Relaxed structures from a DFT study of an adlayer of atomic N on Rh(100)

They can include metastable forms and reference structures, such as a clean host or a free molecule. Learned potentials proposed many of the starting structures, and made any amorphous part.

A slab (N16Rh80), relaxed in rev-vdW-DF2 with the first 48 atoms held:
96
Lattice="10.7803 0 0 0 10.7803 0 0 0 22.5" pbc="T T F"
Rh 0 0 6
Rh 2.695 0 6
Rh 5.39 0 6
Rh 8.085 0 6
Rh 0 2.695 6
Rh 2.695 2.695 6
Rh 5.39 2.695 6
Rh 8.085 2.695 6
Rh 0 5.39 6
Rh 2.695 5.39 6
Rh 5.39 5.39 6
Rh 8.085 5.39 6
Rh 0 8.085 6
Rh 2.695 8.085 6
Rh 5.39 8.085 6
Rh 8.085 8.085 6
Rh 1.347 1.347 7.906
Rh 4.043 1.347 7.906
Rh 6.738 1.347 7.906
Rh 9.433 1.347 7.906
Rh 1.347 4.043 7.906
Rh 4.043 4.043 7.906
Rh 6.738 4.043 7.906
Rh 9.433 4.043 7.906
Rh 1.347 6.738 7.906
Rh 4.043 6.738 7.906
Rh 6.738 6.738 7.906
Rh 9.433 6.738 7.906
Rh 1.347 9.433 7.906
Rh 4.043 9.433 7.906
Rh 6.738 9.433 7.906
Rh 9.433 9.433 7.906
Rh 0 0 9.811
Rh 2.695 0 9.811
Rh 5.39 0 9.811
Rh 8.085 0 9.811
Rh 0 2.695 9.811
Rh 2.695 2.695 9.811
Rh 5.39 2.695 9.811
Rh 8.085 2.695 9.811
Rh 0 5.39 9.811
Rh 2.695 5.39 9.811
Rh 5.39 5.39 9.811
Rh 8.085 5.39 9.811
Rh 0 8.085 9.811
Rh 2.695 8.085 9.811
Rh 5.39 8.085 9.811
Rh 8.085 8.085 9.811
Rh 9.41 3.999 11.649
Rh 6.758 1.323 11.747
Rh 1.335 1.374 11.662
Rh 4.04 1.397 11.736
Rh 9.405 1.361 11.708
Rh 6.829 4.032 11.719
Rh 1.304 4.057 11.747
Rh 1.375 6.743 11.671
Rh 9.425 6.736 11.734
Rh 4.031 6.758 11.73
Rh 6.712 6.784 11.742
Rh 1.361 9.425 11.696
Rh 4.121 9.422 11.724
Rh 6.732 9.447 11.721
Rh 9.381 9.456 11.716
Rh 3.976 4.091 11.775
N 5.442 4.33 12.999
N 2.776 9.668 13.103
N 10.713 9.772 13.088
N 3.722 1.671 13.589
N 0.738 4.144 13.613
N 9.386 6.788 13.651
Rh 10.766 2.323 13.915
Rh 8.098 8.277 13.888
Rh 5.383 2.591 14.024
Rh 8.086 2.615 14.002
Rh 0.031 8.057 14.009
Rh 1.402 0.075 14.064
Rh 9.698 4.933 14.078
Rh 6.78 5.438 14.092
Rh 2.533 3.209 14.162
Rh 4.105 5.553 14.2
Rh 1.477 5.832 14.196
Rh 2.689 8.101 14.238
Rh 5.395 8.105 14.211
Rh 4.122 10.616 14.186
Rh 6.76 10.747 14.292
Rh 9.437 10.725 14.268
N 8.115 4.344 14.885
N 6.905 7.12 14.879
N 1.542 1.704 14.974
N 6.694 1.713 15.042
N 9.41 1.669 15.069
N 4.1 3.806 15.058
N 4.052 7.102 15.228
N 8.132 9.701 15.193
N 1.259 7.298 15.331
N 5.393 9.755 15.255

A slab (N16Rh80), relaxed in rev-vdW-DF2 with the first 48 atoms held:
96
Lattice="10.7803 0 0 0 10.7803 0 0 0 22.5" pbc="T T F"
Rh 0 0 6
Rh 2.695 0 6
Rh 5.39 0 6
Rh 8.085 0 6
Rh 0 2.695 6
Rh 2.695 2.695 6
Rh 5.39 2.695 6
Rh 8.085 2.695 6
Rh 0 5.39 6
Rh 2.695 5.39 6
Rh 5.39 5.39 6
Rh 8.085 5.39 6
Rh 0 8.085 6
Rh 2.695 8.085 6
Rh 5.39 8.085 6
Rh 8.085 8.085 6
Rh 1.347 1.347 7.906
Rh 4.043 1.347 7.906
Rh 6.738 1.347 7.906
Rh 9.433 1.347 7.906
Rh 1.347 4.043 7.906
Rh 4.043 4.043 7.906
Rh 6.738 4.043 7.906
Rh 9.433 4.043 7.906
Rh 1.347 6.738 7.906
Rh 4.043 6.738 7.906
Rh 6.738 6.738 7.906
Rh 9.433 6.738 7.906
Rh 1.347 9.433 7.906
Rh 4.043 9.433 7.906
Rh 6.738 9.433 7.906
Rh 9.433 9.433 7.906
Rh 0 0 9.811
Rh 2.695 0 9.811
Rh 5.39 0 9.811
Rh 8.085 0 9.811
Rh 0 2.695 9.811
Rh 2.695 2.695 9.811
Rh 5.39 2.695 9.811
Rh 8.085 2.695 9.811
Rh 0 5.39 9.811
Rh 2.695 5.39 9.811
Rh 5.39 5.39 9.811
Rh 8.085 5.39 9.811
Rh 0 8.085 9.811
Rh 2.695 8.085 9.811
Rh 5.39 8.085 9.811
Rh 8.085 8.085 9.811
Rh 1.352 1.339 11.655
Rh 4.056 1.398 11.71
Rh 9.444 1.364 11.682
Rh 1.34 4.038 11.716
Rh 9.411 4.003 11.666
Rh 1.336 6.745 11.669
Rh 9.419 6.73 11.691
Rh 1.362 9.416 11.742
Rh 4.117 9.421 11.701
Rh 6.758 9.444 11.735
Rh 9.431 9.453 11.729
Rh 6.774 1.36 11.762
Rh 6.761 4.037 11.803
Rh 4.016 4.056 11.774
Rh 3.947 6.794 11.847
Rh 6.709 6.766 11.833
N 5.31 5.435 12.38
N 10.771 9.513 13.203
N 2.853 9.598 13.161
N 4.117 1.646 13.565
N 1.132 4.166 13.632
N 9.718 6.848 13.555
Rh 0.334 2.397 13.969
Rh 8.371 2.666 14.02
Rh 5.616 2.828 14.046
Rh 10.096 5 14.047
Rh 8.433 8.317 13.973
Rh 1.572 0.024 14.104
Rh 9.641 0.178 14.069
Rh 2.043 5.777 14.088
Rh 4.336 10.572 14.14
Rh 2.955 3.156 14.224
Rh 7.344 5.328 14.158
Rh 0.407 7.876 14.245
Rh 5.77 8.123 14.228
Rh 6.989 10.726 14.233
Rh 4.699 5.502 14.273
Rh 3.062 8.147 14.462
N 7.283 7.08 14.838
N 6.911 1.741 14.852
N 1.862 1.652 14.956
N 8.629 4.33 15.044
N 9.733 1.758 15.119
N 8.489 9.823 15.124
N 4.458 3.871 15.233
N 5.626 9.787 15.236
N 4.489 7.091 15.27
N 1.751 7.084 15.398

A slab (N18Rh80), relaxed in rev-vdW-DF2 with the first 48 atoms held:
98
Lattice="10.7803 0 0 0 10.7803 0 0 0 22.5" pbc="T T F"
Rh 0 0 6
Rh 2.695 0 6
Rh 5.39 0 6
Rh 8.085 0 6
Rh 0 2.695 6
Rh 2.695 2.695 6
Rh 5.39 2.695 6
Rh 8.085 2.695 6
Rh 0 5.39 6
Rh 2.695 5.39 6
Rh 5.39 5.39 6
Rh 8.085 5.39 6
Rh 0 8.085 6
Rh 2.695 8.085 6
Rh 5.39 8.085 6
Rh 8.085 8.085 6
Rh 1.347 1.347 7.906
Rh 4.043 1.347 7.906
Rh 6.738 1.347 7.906
Rh 9.433 1.347 7.906
Rh 1.347 4.043 7.906
Rh 4.043 4.043 7.906
Rh 6.738 4.043 7.906
Rh 9.433 4.043 7.906
Rh 1.347 6.738 7.906
Rh 4.043 6.738 7.906
Rh 6.738 6.738 7.906
Rh 9.433 6.738 7.906
Rh 1.347 9.433 7.906
Rh 4.043 9.433 7.906
Rh 6.738 9.433 7.906
Rh 9.433 9.433 7.906
Rh 0 0 9.811
Rh 2.695 0 9.811
Rh 5.39 0 9.811
Rh 8.085 0 9.811
Rh 0 2.695 9.811
Rh 2.695 2.695 9.811
Rh 5.39 2.695 9.811
Rh 8.085 2.695 9.811
Rh 0 5.39 9.811
Rh 2.695 5.39 9.811
Rh 5.39 5.39 9.811
Rh 8.085 5.39 9.811
Rh 0 8.085 9.811
Rh 2.695 8.085 9.811
Rh 5.39 8.085 9.811
Rh 8.085 8.085 9.811
Rh 9.402 1.323 11.66
Rh 1.37 1.363 11.664
Rh 4.036 1.395 11.702
Rh 9.382 4.015 11.678
Rh 1.339 4.093 11.697
Rh 1.377 6.745 11.67
Rh 4.042 6.688 11.704
Rh 6.731 6.675 11.689
Rh 6.797 9.439 11.733
Rh 1.349 9.47 11.735
Rh 9.444 9.47 11.667
Rh 6.755 1.357 11.818
Rh 6.728 4.036 11.796
Rh 9.455 6.707 11.79
Rh 4.064 9.483 11.823
Rh 4.009 4.083 11.873
N 5.339 2.73 12.494
N 5.524 9.624 13.149
N 2.652 9.834 13.207
N 0.831 4.294 13.509
Rh 10.653 2.544 13.58
N 9.587 6.742 13.717
Rh 8.082 8.101 13.727
Rh 5.354 7.826 13.817
Rh 2.605 7.965 13.774
Rh 10.727 8.305 13.834
Rh 7.991 2.722 14.043
Rh 9.123 0.025 14.065
Rh 0.965 0.136 14.072
Rh 3.446 0.685 14.161
Rh 2.34 3.221 14.236
Rh 6.632 5.329 14.176
Rh 3.872 5.453 14.335
Rh 6.365 0.233 14.397
Rh 5.25 2.734 14.511
Rh 9.952 4.965 14.456
N 8.176 4.459 14.762
N 6.835 7.1 14.793
N 7.733 9.729 14.791
N 9.467 1.751 14.858
N 1.932 1.521 14.977
N 3.959 7.275 14.989
N 10.522 9.835 14.999
N 1.274 7.538 15.088
N 5.294 4.528 15.229
N 6.857 1.92 15.32
N 4.807 0.829 15.365
N 2.596 4.569 15.548
Rh 1.46 5.976 16.084
N 10.609 5.285 16.155

A slab (N18Rh80), relaxed in rev-vdW-DF2 with the first 48 atoms held:
98
Lattice="10.7803 0 0 0 10.7803 0 0 0 22.5" pbc="T T F"
Rh 0 0 6
Rh 2.695 0 6
Rh 5.39 0 6
Rh 8.085 0 6
Rh 0 2.695 6
Rh 2.695 2.695 6
Rh 5.39 2.695 6
Rh 8.085 2.695 6
Rh 0 5.39 6
Rh 2.695 5.39 6
Rh 5.39 5.39 6
Rh 8.085 5.39 6
Rh 0 8.085 6
Rh 2.695 8.085 6
Rh 5.39 8.085 6
Rh 8.085 8.085 6
Rh 1.347 1.347 7.906
Rh 4.043 1.347 7.906
Rh 6.738 1.347 7.906
Rh 9.433 1.347 7.906
Rh 1.347 4.043 7.906
Rh 4.043 4.043 7.906
Rh 6.738 4.043 7.906
Rh 9.433 4.043 7.906
Rh 1.347 6.738 7.906
Rh 4.043 6.738 7.906
Rh 6.738 6.738 7.906
Rh 9.433 6.738 7.906
Rh 1.347 9.433 7.906
Rh 4.043 9.433 7.906
Rh 6.738 9.433 7.906
Rh 9.433 9.433 7.906
Rh 0 0 9.811
Rh 2.695 0 9.811
Rh 5.39 0 9.811
Rh 8.085 0 9.811
Rh 0 2.695 9.811
Rh 2.695 2.695 9.811
Rh 5.39 2.695 9.811
Rh 8.085 2.695 9.811
Rh 0 5.39 9.811
Rh 2.695 5.39 9.811
Rh 5.39 5.39 9.811
Rh 8.085 5.39 9.811
Rh 0 8.085 9.811
Rh 2.695 8.085 9.811
Rh 5.39 8.085 9.811
Rh 8.085 8.085 9.811
Rh 9.389 3.984 11.612
Rh 1.349 1.35 11.685
Rh 9.438 1.341 11.712
Rh 4.043 1.433 11.742
Rh 1.237 4.025 11.715
Rh 1.369 6.724 11.703
Rh 4.057 6.714 11.69
Rh 6.734 6.666 11.694
Rh 1.33 9.457 11.709
Rh 6.804 9.462 11.741
Rh 9.447 9.479 11.661
Rh 6.768 1.352 11.825
Rh 6.712 4.022 11.838
Rh 4.052 4.117 11.842
Rh 9.448 6.74 11.775
Rh 4.08 9.486 11.816
N 5.413 2.658 12.576
N 2.572 3.946 13.013
N 2.611 9.65 13.18
N 5.521 9.651 13.18
N 9.523 6.91 13.719
Rh 8.083 8.217 13.746
Rh 5.459 7.811 13.797
Rh 0.08 8.291 13.832
Rh 0.163 2.591 13.85
Rh 9.695 5.006 13.945
Rh 2.741 7.834 13.867
Rh 8.192 2.659 14.024
Rh 1.312 0.142 14.131
Rh 9.355 10.746 14.1
Rh 3.897 0.233 14.195
Rh 6.893 5.269 14.237
Rh 1.593 5.317 14.282
Rh 6.527 0.218 14.463
Rh 5.465 2.717 14.6
Rh 2.753 2.86 14.638
Rh 4.192 5.387 14.712
N 9.643 1.677 14.85
N 1.248 7.079 14.802
N 6.928 7.066 14.784
N 7.922 9.759 14.901
N 0.206 4.144 15.025
N 0.012 9.824 14.985
N 8.336 4.327 15.065
N 4.13 7.22 15.068
N 2.493 1.122 15.263
N 7.091 1.884 15.352
N 5.053 0.919 15.51
N 5.649 4.424 15.465
N 2.78 4.451 15.687

A slab (N18Rh80), relaxed in rev-vdW-DF2 with the first 48 atoms held:
98
Lattice="10.7803 0 0 0 10.7803 0 0 0 22.5" pbc="T T F"
Rh 0 0 6
Rh 2.695 0 6
Rh 5.39 0 6
Rh 8.085 0 6
Rh 0 2.695 6
Rh 2.695 2.695 6
Rh 5.39 2.695 6
Rh 8.085 2.695 6
Rh 0 5.39 6
Rh 2.695 5.39 6
Rh 5.39 5.39 6
Rh 8.085 5.39 6
Rh 0 8.085 6
Rh 2.695 8.085 6
Rh 5.39 8.085 6
Rh 8.085 8.085 6
Rh 1.347 1.347 7.906
Rh 4.043 1.347 7.906
Rh 6.738 1.347 7.906
Rh 9.433 1.347 7.906
Rh 1.347 4.043 7.906
Rh 4.043 4.043 7.906
Rh 6.738 4.043 7.906
Rh 9.433 4.043 7.906
Rh 1.347 6.738 7.906
Rh 4.043 6.738 7.906
Rh 6.738 6.738 7.906
Rh 9.433 6.738 7.906
Rh 1.347 9.433 7.906
Rh 4.043 9.433 7.906
Rh 6.738 9.433 7.906
Rh 9.433 9.433 7.906
Rh 0 0 9.811
Rh 2.695 0 9.811
Rh 5.39 0 9.811
Rh 8.085 0 9.811
Rh 0 2.695 9.811
Rh 2.695 2.695 9.811
Rh 5.39 2.695 9.811
Rh 8.085 2.695 9.811
Rh 0 5.39 9.811
Rh 2.695 5.39 9.811
Rh 5.39 5.39 9.811
Rh 8.085 5.39 9.811
Rh 0 8.085 9.811
Rh 2.695 8.085 9.811
Rh 5.39 8.085 9.811
Rh 8.085 8.085 9.811
Rh 9.414 1.328 11.665
Rh 1.352 1.36 11.658
Rh 9.394 4.016 11.688
Rh 1.331 4.089 11.694
Rh 1.372 6.743 11.666
Rh 4.041 6.695 11.709
Rh 6.717 6.697 11.694
Rh 6.798 9.43 11.723
Rh 1.339 9.462 11.734
Rh 9.44 9.472 11.674
Rh 3.981 1.348 11.807
Rh 6.8 1.313 11.845
N 5.38 2.731 11.804
Rh 6.794 4.104 11.797
Rh 9.456 6.712 11.795
Rh 4.048 9.464 11.809
Rh 3.981 4.117 11.873
N 5.506 9.557 13.122
N 2.65 9.813 13.215
N 0.846 4.248 13.511
Rh 10.681 2.51 13.608
N 9.589 6.72 13.716
Rh 8.061 8.068 13.747
Rh 2.575 7.95 13.792
Rh 5.329 7.793 13.875
Rh 10.704 8.305 13.855
Rh 8.004 2.714 13.951
Rh 9.088 0.018 14.066
Rh 1.005 0.118 14.061
Rh 2.409 3.142 14.135
Rh 6.658 5.348 14.131
Rh 6.227 0.196 14.342
Rh 3.503 0.565 14.303
Rh 3.859 5.446 14.355
Rh 9.959 4.936 14.466
N 8.166 4.43 14.738
N 9.416 1.748 14.846
N 7.675 9.764 14.754
N 6.825 7.099 14.854
N 1.973 1.489 14.999
N 6.632 1.973 14.96
N 5.306 4.426 15.021
N 3.92 7.245 15.034
N 10.518 9.869 14.989
N 1.245 7.513 15.092
Rh 4.905 2.586 15.356
N 4.79 0.572 15.635
N 2.663 4.413 15.551
Rh 1.542 5.888 15.982
N 10.684 5.209 16.134
